First-principles data

Ca5Ge3O11 (P-1, No. 2)
functional: HSE06 with spin-orbit coupling
excess of the least direct gap over the band gap by HSE06 with spin-orbit coupling: 0.00 eV
narrowing of HSE06's band gap by spin-orbit coupling: 0.00 eV

EuIrIn2 (Cmcm, No. 63)
functional: r2SCAN
formation energy: -0.59 eV/atom

Y4GaN3 (P63/mmc, No. 194)
functional: r2SCAN
formation energy: -1.58 eV/atom

ZnMnTi2O6 (R3, No. 146)
functional: r²SCAN+U (on a learned potential's structures, which DFT didn't relax again where its forces were small, with any size correction from that potential's own relaxations)
migration barrier for interstitial Cu along the easiest path: 0.735 eV